Calculated properties

PBEsol run on Re₂AuLiO₈ [I-4, no. 82] finished: average volume per atom = 13 A^3/atom
PBE0 run on InCu₂ScO₄ [C2/m, no. 12], (010) biaxial strain, ε = +2% finished: calculated VBM–CBM gap = 3.1 eV
PBEsol run on low cristobalite (SiO₂), (001) biaxial strain, ε = +0.75% finished: lattice constant a = 5.084 angstrom, c-axis length = 7.055 angstrom, mass density = 2.189 g/cm^3, mean nearest-neighbour distance = 1.620 angstrom, distance from silicon to the closest atom in its first coordination shell = 1.620 angstrom, maximum first-shell bond length around silicon = 1.620 angstrom [observed: unstrained SiO2 (cristobalite, P41212): density 2.26 g/cm³ (X-ray density, phase in fly ash sintered at 1200 C, X-ray diffraction); unstrained SiO2 (α-cristobalite, P41212): a = 4.97, c = 6.93 Å (298 K)]
PBE run on ordered Cd₀.₅Zn₀.₅S [P-4m2, no. 115], +1% biaxial strain parallel to (110), zero out-of-plane strain (remark: doubtful) finished: static ε_r = 10
WC run on cubic BaCl₂ [Fm-3m, no. 225] finished: calculated smallest direct gap = 5.590 eV
PBEsol run on GaZn₂CuSe₄ [R3m, no. 160], (0001) biaxial strain, ε = -1% finished: calculated VBM–CBM gap = 0.0 eV
PBE run on ordered Ge₀.₇₅Si₀.₂₅O₂ [Cmmm, no. 65] finished: harmonic mean of the directional hole effective masses = 1.346 m0
PBEsol run on Bi₂BaTe₄, free-standing 2D crystal finished: valence band maximum below the vacuum level = 5.7 eV